Computed values

compound  case  theory  remark  Zr-91 spin-dipolar hyperfine constant A_dip (A∥ = A_iso + 2A_dip) [MHz]
monoclinic ZrO2  Sc-on-Zr substitution complexed with an Al-on-Zr substitution (Sc_Zr–Al_Zr), charge -1, spin 1/2, about C1 symmetry, nucleus: Zr with 7 O at 2.05 to 2.30 Å, 4.76 Å from the atom with the most spin  DD-PBE0 on HSE06 geometries  this charge is never the stable one; the isotropic part lacks core polarization  -0.49